hydroxylated (-111) surface of monoclinic ZrO2 with 4.5 bridging OH groups per nm², N atom (bonded to 3 H, and to Zr of the surface; donating an H bond to O) of intact adsorbed NH3, coverage 0.75 × 10¹⁴ cm⁻² by PBEsol ΔSCF on r²SCAN+rVV10 geometries (remark: not checked against measurements; a bond of the surface opens) => nitrogen 1s core-electron binding energy shift (ΔCEBE) from N bonded to 3 H in gaseous NH3 -1.22 eV